Simulation summary

compound & space group & functional & surface energy σ [J m-2] \\
\hline
(110) Ga$_4$SnSb$_2$Te surface & I$\bar{4}$2m & r²SCAN & 0.53 \\
(110) BaMg$_2$Au$_3$ surface & Cmcm & r²SCAN & 0.68 \\